We ran r2SCAN on an O atom (bonded to 2 In and 1 Zn; 2.76 Å from the defect) at an O vacancy holding one H (charge -1; as H on metal; the missing O was bonded to 2 In and 1 Zn; nearest metals In at 2.0 Å, In at 2.1 Å, Zn at 2.7 Å, Zn at 3.5 Å and In at 3.6 Å) in amorphous InGaZnO4 of low density (5.53 g/cm³) (remark: such values missed their lab check; a learned potential made the glass; it may ionize in a larger cell; metals trap two of the electrons, and in HSE06 such forms are almost never as stable as charge +1) and found that its quadrupole coupling C_Q of ¹⁷O is 4.52 MHz and its field-gradient asymmetry η is 0.70.